Simulation summary

According to HSE, the O_N–Be_B pair in c-boron nitride has a total spin moment for q = 0 of 0 μB.

At the HSE level, the V_Ga–Al_Zn pair in IGZO (P2/m, No. 10) (an ordered alloy) (remark: the host may rearrange around Al_Zn–v_Ga(+1); Al_Zn–v_Ga can rearrange into a lower defect) shows a total spin moment for q = +1 of 1 μB.

At the HSE level, the Zn_Ga–Li_Ga pair in monoclinic gallium oxide (remark: the host may rearrange around Li_Ga–Zn_Ga(+1)) shows a total spin moment for q = +1 of 2 μB.

According to HSE, the Oᵢ–Oᵢ pair in corundum (alumina) (remark: O_i–O_i(-4) may not be converged) has a total spin moment for q = -4 of 0 μB.